Formula; Case; Method; Remark; Isotropic H-1 hyperfine coupling constant of the atom with the largest spin density, charge state 0 [MHz]
near-interfacial H_i defect in a heterostructure of a-Al2O3 on bixbyite In2O3(001); 0.9 Å into the bixbyite In2O3 from interface 1, bonded to 1 O at charge +1, bonded to 1 Al + 1 In at charge -1; HSE06; "one site in one model; this method missed its lab check"; 1000.9
interstitial H in the near-interface region of the Al2O3/Al0.25Ga0.75N(0001) system; 2.4 Å into the Al0.25Ga0.75N from interface 2, the N face, (000-1), of Al0.25Ga0.75N against Al2O3, bonded to 1 N at charge +1, bonded to 2 Al + 1 Ga at charge -1; HSE06; "one site in one model; this method missed its lab check"; 1154.2